Calculated properties

## Fe9Co2Ni [P4/mmm]
GGA-PBEsol results
theoretical density: 8.537 g/cm³
mean nearest-neighbour distance: 2.422 Å
a-axis lattice constant: 3.976 Å
c-axis length: 8.358 Å
mean bond length between the Ni site and its 14 nearest neighbours: 2.592 Å